Computed values

Within BEEF-vdW, rhombohedral Hf8C4N (No. 166) (remark: doubtful: the average over energy may be far from the value at the Fermi level itself, and can even change the other way) is found to have a density of states within about 0.4 eV of the Fermi level of 0.359 states/eV per atom.
O on the S site in rhombohedral InTi2S (No. 160) (1 of 7 replaced) was studied in HSEsol, where its density of states within about 0.4 eV of the Fermi level equals 0.472 states/eV per atom.
Within PBEsol, Tl8Ga (C2/m) is found to have a density of states within about 0.4 eV of the Fermi level of 0.444 states/eV per atom.
Within PBEsol, HfW11Mo9C21 (P31m) is found to have a density of states within about 0.4 eV of the Fermi level of 0.247 states/eV per atom.
Within SCAN+rVV10, a neutral Ge vacancy (site 1 of 2) in hexagonal Ni2Ge (No. 189) (supercell size: 27 atoms) is found to have a density of states within about 0.4 eV of the Fermi level of 0.720 states/eV per atom.
Neutral Nb on the Rh site in orthorhombic RhNbSi (No. 62) (supercell size: 24 atoms) was studied in HSE06, where its density of states within about 0.4 eV of the Fermi level equals 0.346 states/eV per atom.
Within PBEsol, Si on the Ge site in cubic Cr3Ge (No. 223) (1 of 8 replaced) is found to have a density of states within about 0.4 eV of the Fermi level of 0.737 states/eV per atom.
Neutral Cu on the Al site (site 1 of 4) in trigonal Al9CuMoW (No. 149) (supercell size: 36 atoms) was studied in HSE06, where its density of states within about 0.4 eV of the Fermi level equals 0.389 states/eV per atom.
Ta on the Y site (next to 10 Ga and 3 Ni) in orthorhombic Ga4NiRuY2 (No. 38) (1 of 8 replaced) was studied in HSEsol, where its density of states within about 0.4 eV of the Fermi level equals 0.447 states/eV per atom.
Cl on the S site in trigonal Mo3NbSSe7 (No. 156) (1 of 4 replaced) was studied in SCAN+rVV10, where its density of states within about 0.4 eV of the Fermi level equals 0.271 states/eV per atom.
A neutral Fe vacancy (13-fold site) in hexagonal Fe6BGe2 (No. 189) (supercell size: 27 atoms) was studied in TM, where its density of states within about 0.4 eV of the Fermi level equals 0.601 states/eV per atom, its spin polarisation near the Fermi level equals -43.60 %, its net spin moment of the cell equals 35.73 μB and its largest spin moment on one atom equals 2.324 μB.
A neutral Nb vacancy (next to 1 Pd and 7 Ta) in Ta5Nb6Pd (Immm) (24-atom cell) was studied in r²SCAN+D3(BJ), where its density of states within about 0.4 eV of the Fermi level equals 1.036 states/eV per atom.